{"compound": "lautite (CuAsS)", "space_group": "Pnma", "method": "DFT-LDA", "D(E) averaged from about 0.4 eV below to about 0.4 eV above E_F [states/eV per atom]": 0.103}
{"compound": "L10 IrV", "method": "TPSS", "D(E) averaged from about 0.4 eV below to about 0.4 eV above E_F [states/eV per atom]": 1.026}